compound, symmetry, functional, result
Sc3In7, No. 12, DFT (r2SCAN), mean Sc Bader volume 13.4 Å³; mean In Bader volume 26.7 Å³
SrAu10Bi, No. 47, DFT (r2SCAN), mean Sr Bader volume 18.9 Å³; mean Au Bader volume 20.6 Å³; mean Bi Bader volume 27.4 Å³
CrMn2InN, No. 123, DFT (r2SCAN), mean Cr Bader volume 11.9 Å³; mean Mn Bader volume 11.9 Å³; mean In Bader volume 21.4 Å³; mean N Bader volume 10.3 Å³
CaYF5, C2/c, DFT (r2SCAN), mean Ca Bader volume 12.1 Å³; mean Y Bader volume 11.3 Å³; mean F Bader volume 13.0 Å³
PdAsSe3, No. 11, r²SCAN+rVV10, mean Pd Bader volume 16.1 Å³; mean As Bader volume 17.6 Å³; mean Se Bader volume 24.6 Å³
BaCa3S4, P4/mmm, r²SCAN+rVV10, mean Ba Bader volume 24.3 Å³; mean Ca Bader volume 14.2 Å³; mean S Bader volume 34.7 Å³
KPu2Br8, No. 2, r²SCAN+U, mean K Bader volume 23.5 Å³; mean Pu Bader volume 20.2 Å³; mean Br Bader volume 39.2 Å³
SrYNi2In4, No. 38, DFT (r2SCAN), mean Sr Bader volume 18.5 Å³; mean Y Bader volume 17.8 Å³; mean Ni Bader volume 18.5 Å³; mean In Bader volume 25.3 Å³
NdP5, No. 11, DFT (r2SCAN), mean Nd Bader volume 20.2 Å³; mean P Bader volume 21.9 Å³
Ca3Au4In4, Immm, DFT (r2SCAN), mean Ca Bader volume 14.9 Å³; mean Au Bader volume 31.3 Å³; mean In Bader volume 23.1 Å³
lutetium metaphosphate, No. 9, DFT (r2SCAN), mean Lu Bader volume 12.0 Å³; mean P Bader volume 2.8 Å³; mean O Bader volume 17.4 Å³
Hf2CrPt9, No. 123, DFT (r2SCAN), mean Hf Bader volume 11.2 Å³; mean Cr Bader volume 9.9 Å³; mean Pt Bader volume 17.3 Å³
WNiRhPt, No. 119, DFT (r2SCAN), mean W Bader volume 13.1 Å³; mean Ni Bader volume 10.6 Å³; mean Rh Bader volume 14.4 Å³; mean Pt Bader volume 16.7 Å³
Y2MgRu5Si2, No. 127, DFT (r2SCAN), mean Y Bader volume 13.8 Å³; mean Mg Bader volume 5.6 Å³; mean Ru Bader volume 21.6 Å³; mean Si Bader volume 10.5 Å³
YMoRu, Imma, DFT (r2SCAN), mean Y Bader volume 14.7 Å³; mean Mo Bader volume 19.2 Å³; mean Ru Bader volume 22.1 Å³
ZnNi9O10, No. 2, r²SCAN+U, mean Zn Bader volume 8.1 Å³; mean Ni Bader volume 8.4 Å³; mean O Bader volume 10.1 Å³
ordered V2W0.5Mo2.5, No. 123, DFT (r2SCAN), mean V Bader volume 10.8 Å³; mean W Bader volume 16.2 Å³; mean Mo Bader volume 17.3 Å³
ScMgZrZn, No. 216, DFT (r2SCAN), mean Sc Bader volume 13.6 Å³; mean Mg Bader volume 9.5 Å³; mean Zr Bader volume 26.5 Å³; mean Zn Bader volume 30.8 Å³
CsCdH, No. 63, r²SCAN+rVV10, mean Cs Bader volume 39.8 Å³; mean Cd Bader volume 31.4 Å³; mean H Bader volume 14.9 Å³
Ti12AuGa3, No. 47, DFT (r2SCAN), mean Ti Bader volume 13.6 Å³; mean Au Bader volume 27.5 Å³; mean Ga Bader volume 23.3 Å³
Y3Au3Sb4, No. 220, DFT (r2SCAN), mean Y Bader volume 16.2 Å³; mean Au Bader volume 25.6 Å³; mean Sb Bader volume 29.5 Å³
Mg4TeSe2S, No. 115, r²SCAN+rVV10, mean Mg Bader volume 6.9 Å³; mean Te Bader volume 55.0 Å³; mean Se Bader volume 45.6 Å³; mean S Bader volume 40.3 Å³
Li2VOF4, No. 9, r²SCAN+U, mean Li Bader volume 3.0 Å³; mean V Bader volume 7.0 Å³; mean O Bader volume 14.4 Å³; mean F Bader volume 14.9 Å³
CrTa2S6, C2/m, r²SCAN+rVV10, mean Cr Bader volume 12.9 Å³; mean Ta Bader volume 11.8 Å³; mean S Bader volume 23.4 Å³
Sc2RhCuGa4, Amm2, DFT (r2SCAN), mean Sc Bader volume 11.5 Å³; mean Rh Bader volume 21.1 Å³; mean Cu Bader volume 16.2 Å³; mean Ga Bader volume 17.3 Å³
K2PdSb2, No. 63, r²SCAN+rVV10, mean K Bader volume 23.2 Å³; mean Pd Bader volume 24.3 Å³; mean Sb Bader volume 44.6 Å³
Pd8Au2P, Immm, DFT (r2SCAN), mean Pd Bader volume 15.6 Å³; mean Au Bader volume 17.7 Å³; mean P Bader volume 11.5 Å³
SrCuPuO5, No. 15, r²SCAN+U, mean Sr Bader volume 18.0 Å³; mean Cu Bader volume 11.7 Å³; mean Pu Bader volume 13.7 Å³; mean O Bader volume 15.3 Å³
Mn4GeS8, R-3m, DFT (r2SCAN), mean Mn Bader volume 9.6 Å³; mean Ge Bader volume 13.6 Å³; mean S Bader volume 24.5 Å³
Pd3Sn2Te2, No. 14, DFT (r2SCAN), mean Pd Bader volume 19.4 Å³; mean Sn Bader volume 22.9 Å³; mean Te Bader volume 27.7 Å³
Y2ZnGa3, No. 156, DFT (r2SCAN), mean Y Bader volume 16.4 Å³; mean Zn Bader volume 19.6 Å³; mean Ga Bader volume 22.8 Å³
Sc2Mn3Ru, No. 194, DFT (r2SCAN), mean Sc Bader volume 11.5 Å³; mean Mn Bader volume 16.7 Å³; mean Ru Bader volume 24.4 Å³